Zr<sub>3</sub>Rh<sub>2</sub>In<sub>2</sub> intermetallic in #139 by DFT (PBEsol) => density ρ 8.66 g/cm3, energy above the lowest-energy combination of other phases 159 meV/atom, density of states at the Fermi level 0.92 per eV per atom
hafnium tantalum lead carbide Hf<sub>4</sub>Ta<sub>3</sub>Pb<sub>2</sub>C<sub>6</sub> in #164 by DFT (r2SCAN) => density ρ 12.99 g/cm3, energy above the lowest-energy combination of other phases 69 meV/atom, cohesion energy 7.47 eV/atom, density of states at the Fermi level 0.41 per eV per atom
magnesium iron oxide MgFe<sub>5</sub>O<sub>9</sub> in #2 by r²SCAN+U => density ρ 4.90 g/cm3, energy above the lowest-energy combination of other phases 52 meV/atom
Be<sub>24</sub>C<sub>9</sub>N<sub>4</sub> in #164 by DFT (r2SCAN) => density ρ 2.50 g/cm3, energy above the lowest-energy combination of other phases 65 meV/atom, cohesion energy 5.29 eV/atom, density of states at the Fermi level 0.03 per eV per atom
titanium carbide Ti<sub>7</sub>C<sub>6</sub> in #2 by DFT (r2SCAN) => density ρ 4.74 g/cm3, energy above the lowest-energy combination of other phases 1 meV/atom, cohesion energy 7.02 eV/atom, density of states at the Fermi level 0.24 per eV per atom
dinickel phosphide in #189 by DFT (r2SCAN) => density ρ 7.54 g/cm3, cohesion energy 4.72 eV/atom, density of states at the Fermi level 0.64 per eV per atom [measured: density 7.33 g/cm³ (hexagonal)]
Sr<sub>4</sub>Sb<sub>6</sub>O<sub>19</sub> in #197 by r²SCAN+rVV10 => density ρ 5.65 g/cm3, energy above the lowest-energy combination of other phases 31 meV/atom, cohesion energy 4.92 eV/atom
NdPtSn intermetallic in #189 by DFT (r2SCAN) => density ρ 11.03 g/cm3, energy above the lowest-energy combination of other phases -119 meV/atom, density of states at the Fermi level 0.29 per eV per atom
YHfPd<sub>6</sub> intermetallic in #166 by DFT (r2SCAN) => density ρ 11.45 g/cm3, energy above the lowest-energy combination of other phases 5 meV/atom, cohesion energy 5.28 eV/atom, density of states at the Fermi level 0.19 per eV per atom
silver copper rhenium chloride AgCuReCl<sub>6</sub> in #148 by r²SCAN+rVV10 => density ρ 4.80 g/cm3, energy above the lowest-energy combination of other phases 22 meV/atom, cohesion energy 3.38 eV/atom
lithium magnesium telluride Li<sub>6</sub>MgTe<sub>4</sub> in #137 by DFT (r2SCAN) => density ρ 3.42 g/cm3, energy above the lowest-energy combination of other phases 16 meV/atom, cohesion energy 3.00 eV/atom
Sc<sub>4</sub>As<sub>3</sub>Se in #139 by DFT (r2SCAN) => density ρ 4.91 g/cm3, energy above the lowest-energy combination of other phases 1 meV/atom, cohesion energy 5.10 eV/atom, density of states at the Fermi level 0.24 per eV per atom
Li3CoN2 in Ibam by DFT (r2SCAN) => density ρ 3.34 g/cm3, energy above the lowest-energy combination of other phases -15 meV/atom, cohesion energy 3.57 eV/atom
NiIn2 in Fddd by DFT (r2SCAN) => density ρ 8.74 g/cm3, energy above the lowest-energy combination of other phases 35 meV/atom, cohesion energy 3.31 eV/atom, density of states at the Fermi level 0.36 per eV per atom
bismuth selenide Bi<sub>12</sub>Se<sub>19</sub> in #12 by r²SCAN+rVV10 => density ρ 7.42 g/cm3, energy above the lowest-energy combination of other phases 24 meV/atom, cohesion energy 3.04 eV/atom
Ga<sub>6</sub>SbIO<sub>14</sub>F<sub>2</sub> in #12 by optB86b-vdW => density ρ 5.99 g/cm3, energy above the lowest-energy combination of other phases 14 meV/atom
magnesium nickel oxide MgNi<sub>3</sub>O<sub>4</sub> in #186 by r²SCAN+U => density ρ 5.90 g/cm3
NaFe<sub>2</sub>SbO<sub>4</sub>(SO<sub>4</sub>)<sub>2</sub> in #2 by r²SCAN+rVV10 => density ρ 3.62 g/cm3, energy above the lowest-energy combination of other phases 116 meV/atom, cohesion energy 4.58 eV/atom
Sc<sub>3</sub>SiB<sub>6</sub> in #63 by DFT (r2SCAN) => density ρ 3.47 g/cm3, energy above the lowest-energy combination of other phases 79 meV/atom, cohesion energy 6.12 eV/atom, density of states at the Fermi level 0.28 per eV per atom
triiron silicide in #223 by DFT (r2SCAN) => density ρ 6.97 g/cm3, energy above the lowest-energy combination of other phases -28 meV/atom, cohesion energy 4.88 eV/atom, density of states at the Fermi level 0.39 per eV per atom [measured: Fe3Si (D0_3, Fm-3m): density 7.182 g/cm³ (X-ray)]
Ti<sub>2</sub>CBi in #166 by r²SCAN+rVV10 => density ρ 8.25 g/cm3, energy above the lowest-energy combination of other phases 64 meV/atom, cohesion energy 5.65 eV/atom, density of states at the Fermi level 0.71 per eV per atom
calcium nitride in #12 by DFT (r2SCAN) => density ρ 2.83 g/cm3, energy above the lowest-energy combination of other phases 54 meV/atom, cohesion energy 4.06 eV/atom [measured: Ca3N2 (α, Ia-3): density 2.67 g/cm³ (X-ray)]
Y2Ir5B2 in R-3m by DFT (r2SCAN) => density ρ 14.31 g/cm3, energy above the lowest-energy combination of other phases -11 meV/atom, cohesion energy 7.06 eV/atom, density of states at the Fermi level 0.34 per eV per atom
Nd2Re3B6 in C2/c by DFT (r2SCAN) => density ρ 11.06 g/cm3, energy above the lowest-energy combination of other phases -40 meV/atom, density of states at the Fermi level 0.40 per eV per atom
barium metavanadate in #60 by DFT (r2SCAN) => density ρ 4.14 g/cm3, cohesion energy 5.94 eV/atom
BiCo<sub>2</sub>SbS<sub>2</sub> in #4 by r²SCAN+rVV10 => density ρ 8.39 g/cm3, energy above the lowest-energy combination of other phases 72 meV/atom, cohesion energy 3.85 eV/atom
TiAl in C2/m by DFT (r2SCAN) => density ρ 3.86 g/cm3, energy above the lowest-energy combination of other phases 21 meV/atom, cohesion energy 4.56 eV/atom, density of states at the Fermi level 0.63 per eV per atom [measured: TiAl (L1_0, P4/mmm): cohesive energy 4.51 eV per atom; TiAl (P4/mmm): density 3.91 g/cm³]
rubidium hafnium nitride RbHf<sub>3</sub>N<sub>4</sub> in #187 by DFT (r2SCAN) => density ρ 10.27 g/cm3, energy above the lowest-energy combination of other phases 60 meV/atom, cohesion energy 6.46 eV/atom, density of states at the Fermi level 0.13 per eV per atom
calcium yttrium thorium antimonide Ca<sub>2</sub>YTh<sub>3</sub>Sb<sub>6</sub> in #162 by DFT (r2SCAN) => density ρ 6.64 g/cm3, energy above the lowest-energy combination of other phases 110 meV/atom, cohesion energy 4.58 eV/atom, density of states at the Fermi level 0.40 per eV per atom
Be<sub>7</sub>P<sub>3</sub>ON<sub>9</sub> in #25 by r²SCAN+rVV10 => density ρ 3.24 g/cm3, energy above the lowest-energy combination of other phases 20 meV/atom, cohesion energy 5.58 eV/atom
Sc<sub>2</sub>AsP in #129 by DFT (r2SCAN) => density ρ 4.13 g/cm3, energy above the lowest-energy combination of other phases 6 meV/atom, cohesion energy 5.21 eV/atom, density of states at the Fermi level 0.11 per eV per atom
zinc tantalum nitride ZnTaN<sub>2</sub> in #160 by DFT (r2SCAN) => density ρ 10.17 g/cm3, cohesion energy 5.42 eV/atom, density of states at the Fermi level 0.391 per eV per atom